DFT results

r²SCAN run on La2Mg17 (space group R-3m), Ba substituting for La, 1 in 4 finished: density of states within about 0.4 eV of the Fermi level = 0.436 states/eV per atom
r²SCAN run on Ti4Co7Ge6 (space group Im-3m) (remark: doubtful) finished: density of states within about 0.4 eV of the Fermi level = 0.500 states/eV per atom
GGA-PBE run on TiRu2IrO8 (space group P2/m) finished: density of states within about 0.4 eV of the Fermi level = 0.595 states/eV per atom
GGA-PBEsol run on CSi2 (space group P-3m1) finished: density of states within about 0.4 eV of the Fermi level = 0.227 states/eV per atom
LDA run on Si4CGe3 (space group R3m), neutral vacancy on the Si sublattice (site 3 of 4), 32-atom cell finished: density of states within about 0.4 eV of the Fermi level = 0.196 states/eV per atom
LAK run on BaPtSb (space group P-6m2), neutral vacancy on the Pt sublattice, 24-atom cell (remark: doubtful) finished: density of states within about 0.4 eV of the Fermi level = 0.511 states/eV per atom
PW91 run on Hf2TiC3 (space group P2/m), Mo substituting for Ti, 1 in 4 finished: density of states within about 0.4 eV of the Fermi level = 0.228 states/eV per atom
r²SCAN run on CrB-type NiB, Co substituting for Ni, 1 in 12 finished: density of states within about 0.4 eV of the Fermi level = 0.297 states/eV per atom
r²SCAN run on SnSi3Ge4 (space group P3m1) finished: density of states within about 0.4 eV of the Fermi level = 0.077 states/eV per atom
MS2 run on Hf2TiCN2 (space group P3m1), F substituting for C, 1 in 4 finished: density of states within about 0.4 eV of the Fermi level = 0.331 states/eV per atom
PBE+D3(BJ) run on 1T-TiSe2 (space group P-3m1), Ta substituting for Ti, under -3.6% of biaxial strain in the (0001) plane, 1 in 9 finished: density of states within about 0.4 eV of the Fermi level = 0.376 states/eV per atom
GGA-PBE run on Sr3HfTaNbO9 (space group Amm2) finished: density of states within about 0.4 eV of the Fermi level = 0.189 states/eV per atom